Simulation summary

crystal	space group	case	theory	remark	result
HfSiO4	I41/amd	Ru migration by the interstitial mechanism, path: the lowest for long-range travel along one line, charge +2	DFT-HSE06	a change of spin could lower the barrier; the supercell may bias an open shell's anisotropy; not checked against measurements	∂Em/∂ε_biax in the (001) plane, tensile strain positive -278 meV/%; strain derivative of the migration barrier for uniaxial stress along [100] (tensile strain positive) -132 meV/%
anatase TiO2	I41/amd	Ag migration by the interstitial mechanism, path: the lowest for long-range travel, charge +2	DFT-r2SCAN	the supercell may bias an open shell's anisotropy; not checked against measurements	∂Em/∂ε_biax in the (001) plane, tensile strain positive 41 meV/%; lower limit over orientations of the slope of hopping barrier versus tensile strain, uniaxial loading along [100] -96 meV/%; max. dE_m/dε over orientations (uniaxial stress ∥ [100], tensile ε > 0) 129 meV/%
magnesium oxide	-	nickel interstitial migration, path: the lowest for long-range travel, charge +2	DFT-HSE06	a rival form or path lies close; the supercell may bias an open shell's anisotropy; not checked against measurements	strain derivative of the migration barrier for biaxial strain in the (001) plane (tensile positive), minimum over orientations -296 meV/%; maximum ∂Em/∂ε_biax over orientations, (001) plane, tensile strain positive 139 meV/%; lower limit over orientations of the slope of hopping barrier versus tensile strain, uniaxial loading along [110] -148 meV/%; max. dE_m/dε over orientations (uniaxial stress ∥ [110], tensile ε > 0) 66 meV/%